amorphous HfO2–TiO2–La2O3 (63.3 mol% HfO2, 25.6 mol% TiO2, 11.1 mol% La2O3)
functional: DFT-r2SCAN
remark: a learned potential made the glass
static dielectric constant ε_0: 22.6

amorphous ZrO2–TiO2–La2O3 (52.9 mol% ZrO2, 41.3 mol% TiO2, 5.8 mol% La2O3)
functional: DFT-r2SCAN
remark: a learned potential made the glass
static dielectric constant ε_0: 25.0

amorphous Ga2O3–GeO2–Al2O3 (43.1 mol% Ga2O3, 46.2 mol% GeO2, 10.8 mol% Al2O3)
functional: DFT-r2SCAN
remark: a learned potential made the glass
static dielectric constant ε_0: 10.7

amorphous As40Se60
functional: DFT-r2SCAN
remark: a learned potential made the glass
static dielectric constant ε_0: 10.8

amorphous SiO2–B2O3–P2O5 (68.4 mol% SiO2, 25 mol% B2O3, 6.6 mol% P2O5)
functional: DFT-r2SCAN
remark: a learned potential made the glass
static dielectric constant ε_0: 3.66

amorphous La80Hf20 oxynitride with 44% N
functional: DFT-r2SCAN
remark: a learned potential made the glass
static dielectric constant ε_0: 27.6

amorphous H48Si52 (mass density 2.115 g cm⁻³)
functional: DFT-r2SCAN
remark: a learned potential made the glass
static dielectric constant ε_0: 11.2

amorphous Ge8As28Te40Se24 (at.%)
functional: DFT-r2SCAN
remark: a learned potential made the glass
static dielectric constant ε_0: 17.6

amorphous Ga12Ge20Te43S25 (at.%)
functional: DFT-r2SCAN
remark: a learned potential made the glass
static dielectric constant ε_0: 19.6

amorphous Si0.91Al0.09O0.82N0.76
functional: DFT-r2SCAN
remark: a learned potential made the glass
static dielectric constant ε_0: 6.23

amorphous SiO2–K2O–Na2O–Li2O (67.5 mol% SiO2, 18.5 mol% K2O, 10.6 mol% Na2O, 3.3 mol% Li2O)
functional: DFT-r2SCAN
remark: a learned potential made the glass
static dielectric constant ε_0: 5.97

amorphous H37C28Si20N15 at 2.577 g/cm³
functional: DFT-r2SCAN
remark: a learned potential made the glass
static dielectric constant ε_0: 6.97

amorphous ZnO-SnO2-In2O3 (molar ratio 62.8:32.5:4.7)
functional: DFT-r2SCAN
remark: a learned potential made the glass
static dielectric constant ε_0: 14.4

amorphous La2O3–TiO2 (46 mol% La2O3, 54 mol% TiO2)
functional: DFT-r2SCAN
remark: a learned potential made the glass
static dielectric constant ε_0: 22.2

amorphous ZnO-In2O3 (molar ratio 68.4:31.6)
functional: DFT-r2SCAN
remark: a learned potential made the glass
static dielectric constant ε_0: 14.9

amorphous Se75Ge25
functional: DFT-r2SCAN
remark: a learned potential made the glass
static dielectric constant ε_0: 8.15